formula & system & method & remark & result \\
\hline
dissociation of adsorbed CH3OH into adsorbed CH3 and adsorbed OH on Mo(110) bearing 2.3 acetylacetonate ligands per nm² & 1.75 nm² cell, acac: acetylacetonate & optB88-vdW//rev-vdW-DF2 & the same calculation in rev-vdW-DF2 missed its lab check on clean surfaces' barriers; the layer rearranges into a lower form than its reference; the layer has a lower arrangement that the search missed; the barrier may be too low, as DFT didn't follow the whole path & Ea,rev (from separately adsorbed products) 2.84 eV \\
SiH2Cl2* → SiHCl2* + H*, Co/Si-terminated CoSi(100), 1.3 iPr-amd nm⁻² precoverage & 1.56 nm² cell, iPr-amd: N,N'-diisopropylacetamidinate & optB88-vdW//rev-vdW-DF2 & the same calculation in rev-vdW-DF2 missed its lab check on clean surfaces' barriers & Ea,rev (from separately adsorbed products) 0.35 eV; apparent activation energy relative to the gas-phase reactant -1.50 eV \\
reaction H2* + Cl* → HCl* + H* on Si-terminated PtSi(011) (axes b < a < c) precovered with 6.3 Cl per nm² & 1.58 nm² cell & optB88-vdW//rev-vdW-DF2 & the same calculation in rev-vdW-DF2 missed its lab check on clean surfaces' barriers; the surface itself rearranges & Ea,rev (from separately adsorbed products) 0.76 eV \\
Si2H6* dissociation to 2 SiH3* on Ru(10-15) pre-covered with 5.9 Si atoms/nm² & 1.35 nm² cell & optB88-vdW//rev-vdW-DF2 & the same calculation in rev-vdW-DF2 missed its lab check on clean surfaces' barriers & Ea,rev (from separately adsorbed products) 1.62 eV; apparent activation energy relative to the gas-phase reactant -2.86 eV \\
the reaction NiCl2* → NiCl* + Cl* on Al/Ni-terminated NiAl(110) precovered with 7.5 Cl per nm² & 0.94 nm² cell & optB88-vdW//rev-vdW-DF2 & the same calculation in rev-vdW-DF2 missed its lab check on clean surfaces' barriers; the saddle has no imaginary mode on a rigid slab; the layer rearranges into a higher form than its reference, and a lower one may exist & Ea,rev (from separately adsorbed products) 0.99 eV; apparent activation energy relative to the gas-phase reactant -1.96 eV; difference in gas-referenced transition-state energy between the covered and clean surfaces (covered − clean) 0.90 eV \\
elementary step SiH2Cl2(ads) → SiH2Cl(ads) + Cl(ads) on NiSi(111) terminated by both Ni and Si, at a 1-dimethylamino-2-propoxide precoverage of 1.9 nm⁻² & 1.54 nm² cell, dmap: 1-dimethylamino-2-propoxide & rev-vdW-DF2 & this method missed its lab check on clean surfaces' barriers; the layer has a lower arrangement that the search missed; the barrier may be too high, as the path starts above the reactants' lowest state; only an estimate, as no saddle converged & Ea,rev (from separately adsorbed products) 1.88 eV; apparent activation energy relative to the gas-phase reactant 0.19 eV \\